Formula & System & Theory & Remark & ΔBE of Hf 4f (reference: mean line inside monoclinic HfO$_{2}$, defect absent) [eV] \\
\hline
m-HfO$_{2}$(001)/a-SiO$_{2}$ heterostructure & Hf atom (bonded to 5 O at 1.97 to 2.20 Å; 2.0 Å from the defect's centre; 1.8 Å into the monoclinic HfO2 from the interface) at an O vacancy (charge -2; 3.5 Å into the monoclinic HfO2 from the interface) in a stack & r2SCAN ΔSCF on HSE06 geometries & atoms' shifts narrowly missed their lab check; one small model of the interface; the frozen core made Hf's shifts 21% too large in test molecules & -2.51 \\